Computed values

| crystal | symmetry | method | formation enthalpy [eV atom⁻¹] |
|---|---|---|---|
| Ni2CoTi3P6O24 | P1 | r²SCAN+U | -2.52 |
| Rb4MnSbCl12 | P4/mmm | r²SCAN+U+rVV10 | -1.64 |